Y2AlGaW2O12 (space group P-3), on the lattice of Sc2AlGaW2O12 by PBEsol → lowest optical phonon at the zone centre (negative if imaginary) 124.7 cm⁻¹, mean electronic relative permittivity 4.941, long-wavelength refractive index (mean over directions) 2.223, birefringence (extraordinary less ordinary index) -0.059
Cd2Cu2SiGe (space group P-6m2) by vdW-DF-cx → lowest optical phonon at the zone centre (negative if imaginary) -66.26 cm⁻¹
RbLaF4 (space group P4/mmm, tetragonal) by PBEsol → lowest optical phonon at the zone centre (negative if imaginary) 85.52 cm⁻¹, mean lattice thermal conductivity at 300 K 3.573 W/(m K), lattice thermal conductivity across the c axis at 300 K 4.216 W/(m K), lattice thermal conductivity along the c axis at 300 K 2.288 W/(m K), mean lattice thermal conductivity at 300 K with a single isotope of each element 3.578 W/(m K), mean electronic relative permittivity 2.377
SO3 (space group P2_1/c, monoclinic) by rVV10 → lowest optical phonon at the zone centre (negative if imaginary) 47.19 cm⁻¹
In4S4TeSe (space group Imm2, orthorhombic), sheared by +3% between the [010] and [001] axes by PBEsol → lowest optical phonon at the zone centre (negative if imaginary) 32.47 cm⁻¹, mean electronic relative permittivity 5.638, long-wavelength refractive index (mean over directions) 2.374
ordered ScGa0.5Al1.5 (space group Pmm2, orthorhombic) by PBEsol → lowest optical phonon at the zone centre (negative if imaginary) 89.48 cm⁻¹, electron-phonon coupling constant λ 0.253, electrons' mean free path at 300 K 10.65 nm
β-PbO2 (space group P42/mnm) by PBEsol → lowest optical phonon at the zone centre (negative if imaginary) -25.42 cm⁻¹
Cd4SSeTe2 (space group P3m1, trigonal) by LDA → lowest optical phonon at the zone centre (negative if imaginary) 23.48 cm⁻¹
TiRuFeGe (space group F-43m), +3% uniaxial strain along [001] by WC → lowest optical phonon at the zone centre (negative if imaginary) 208.1 cm⁻¹
Al4N3P (space group P3m1, trigonal), external pressure of 6 GPa by PBEsol → lowest optical phonon at the zone centre (negative if imaginary) 89.30 cm⁻¹
KGaGeS4 (space group I-4, tetragonal), at the lattice parameters of KGaSnS4 by r2SCAN+D3(BJ) → lowest optical phonon at the zone centre (negative if imaginary) 76.06 cm⁻¹, mean electronic relative permittivity 4.404, long-wavelength refractive index (mean over directions) 2.099, birefringence (extraordinary less ordinary index) -0.045
MgAgAs (space group P4/nmm, tetragonal), at the lattice parameters of MgAgSb by PBEsol → lowest optical phonon at the zone centre (negative if imaginary) 35.96 cm⁻¹